{"formula": "Mg2 P4 Si1 Sn1 (1 0 0)", "sg": "I-4", "case": "5.8-Å-thick slab", "xc": "r2SCAN+rVV10", "surface energy σ [J m⁻²]": 0.96}
{"formula": "Al2 O1 Y4 (1 0 0)", "sg": "I4/mmm", "case": "11.4-Å-thick slab", "xc": "MACE-MPA-0 (machine-learned potential)", "surface energy σ [J m⁻²]": 0.95}
{"formula": "Co2 Cs1 P2 (1 0 0)", "sg": "I4/mmm", "case": "3.6-Å-thick slab", "xc": "r2SCAN meta-GGA", "surface energy σ [J m⁻²]": 1.11}
{"formula": "Ag1 Mg1 Sc4 Zn2 (11-20)", "sg": "R-3m", "case": "7.2-Å-thick slab", "xc": "DFT-LDA", "remark": "doubtful: it includes the strain energy of another functional's geometry", "surface energy σ [J m⁻²]": 1.58}
{"formula": "CsCrTe2", "sg": "R-3m", "case": "(11-20) surface, 4.1 Å film", "xc": "SevenNet-0 (machine-learned potential)", "surface energy σ [J m⁻²]": 0.16}
{"formula": "Mo1 Ta2 (1 1 0)", "sg": "I4/mmm", "case": "6.8-Å-thick slab", "xc": "SevenNet-l3i5 (machine-learned potential)", "surface energy σ [J m⁻²]": 2.13}
{"formula": "Pd3 Sb2 (0 1 0)", "sg": "Ibam", "case": "5.4-Å-thick slab", "xc": "HSEsol", "remark": "doubtful: it includes the strain energy of another functional's geometry", "surface energy σ [J m⁻²]": 0.73}
{"formula": "Au5 Cu2 (1 0 0)", "sg": "C2/c", "case": "12.6-Å-thick slab", "xc": "PET-OMAD-S (machine-learned potential)", "surface energy σ [J m⁻²]": 1.32}
{"formula": "Ca4 Ge1 S5 (1 0 0)", "sg": "I4", "case": "17.7-Å-thick slab", "xc": "r2SCAN meta-GGA", "surface energy σ [J m⁻²]": 0.57}
{"formula": "Al2 C2 Hf3 Nb1 (11-20)", "sg": "P3m1", "case": "8.0-Å-thick slab", "xc": "r2SCAN meta-GGA", "surface energy σ [J m⁻²]": 2.45}
{"formula": "Ni8 Sb1 Sn2 (0 0 1)", "sg": "Immm", "case": "10.9-Å-thick slab", "xc": "r2SCAN+rVV10", "surface energy σ [J m⁻²]": 2.26}
{"formula": "Al3 Co1 (1 0 0)", "sg": "P42/mnm", "case": "12.4-Å-thick slab", "xc": "r2SCAN meta-GGA", "surface energy σ [J m⁻²]": 2.07}
{"formula": "Bi4 Ca1 Y3 (0 1 0)", "sg": "P2/c", "case": "8.8-Å-thick slab", "xc": "DFT (PBEsol)", "surface energy σ [J m⁻²]": 0.78}
{"formula": "Sr4 Te3 (11-20)", "sg": "R-3m", "case": "11.5-Å-thick slab", "xc": "HSE06 hybrid DFT", "remark": "doubtful: it includes the strain energy of another functional's geometry", "surface energy σ [J m⁻²]": 0.53}
{"formula": "Bi1 Cu1 Pd1 Se3 (0 1 0)", "sg": "P212121", "case": "11.9-Å-thick slab", "xc": "optB88-vdW", "remark": "doubtful: it includes the strain energy of another functional's geometry", "surface energy σ [J m⁻²]": 0.62}
{"formula": "IrRh2Pt", "sg": "P4/mmm", "case": "(110) surface, 5.7 Å film", "xc": "HSE06 hybrid DFT", "remark": "doubtful: it includes the strain energy of another functional's geometry", "surface energy σ [J m⁻²]": 2.66}
{"formula": "Ba1 Pd2 Sn2 (1 0 0)", "sg": "P4/nmm", "case": "7.1-Å-thick slab", "xc": "DFT (PBEsol)", "surface energy σ [J m⁻²]": 0.87}
{"formula": "anti-NiAs-type RhB (10-10)", "case": "8.7-Å-thick slab", "xc": "r2SCAN meta-GGA", "surface energy σ [J m⁻²]": 2.56}
{"formula": "Mo2 Ta3 W1 (1 1 0)", "sg": "P4/mmm", "case": "9.0-Å-thick slab", "xc": "HSE06 hybrid DFT", "remark": "doubtful: it includes the strain energy of another functional's geometry", "surface energy σ [J m⁻²]": 3.03}
{"formula": "Ir2 Ni1 O6 (1 0 0)", "sg": "P42/mnm", "case": "8.9-Å-thick slab", "xc": "PET-OMat-S (machine-learned potential)", "surface energy σ [J m⁻²]": 1.55}
{"formula": "Ga1 In5 Mg4 (1 0 0)", "sg": "P-1", "case": "10.2-Å-thick slab", "xc": "DFT (PBEsol)", "surface energy σ [J m⁻²]": 0.66}
{"formula": "As1 Cu1 O1 Pd1 (1 0 0)", "sg": "P4/nmm", "case": "7.8-Å-thick slab", "xc": "DFT-LDA", "remark": "doubtful: it includes the strain energy of another functional's geometry", "surface energy σ [J m⁻²]": 0.98}
{"formula": "Mo1 W2 (0 0 1)", "sg": "Cmcm", "case": "4.5-Å-thick slab", "xc": "DFT (PBEsol)", "surface energy σ [J m⁻²]": 3.28}
{"formula": "Co1 H6 La1 Sr1 (1 1 0)", "sg": "F-43m", "case": "7.7-Å-thick slab", "xc": "DFT-LDA", "remark": "doubtful: it includes the strain energy of another functional's geometry", "surface energy σ [J m⁻²]": 0.99}